* cubic potassium hexafluorotantalate (KTaF6) in Fm-3m, No. 225: LDA (remark: doubtful: it includes the strain energy of another functional's geometry) ΔHf -3.39 eV per atom
* orthorhombic La4PtIn3 in Pmm2, No. 25: LDA (remark: doubtful: it includes the strain energy of another functional's geometry) ΔHf -0.57 eV per atom
* rhombohedral Zr2GaP in R-3m, No. 166: r2SCAN+SOC ΔHf -1.06 eV per atom
* Nb3MoO6 in R3: r2SCAN+D3(BJ) ΔHf -2.25 eV per atom
* hexagonal cadmium oxide (CdO) in P63/m, No. 176: SCAN (remark: doubtful: it includes the strain energy of another functional's geometry) ΔHf -1.09 eV per atom [measured: CdO (monteponite, Fm-3m): formation enthalpy = -61.7 kcal/mol (298 K)]
* monoclinic TeOBr2I2 in C2/m, No. 12: r2SCAN+rVV10 ΔHf -0.45 eV per atom
* tetragonal Tl2Se5 in I4/m, No. 87: r²SCAN ΔHf -0.12 eV per atom
* monoclinic AgScSO5 in C2/c, No. 15: MACE-MPA-0 (machine-learned potential) ΔHf -1.95 eV per atom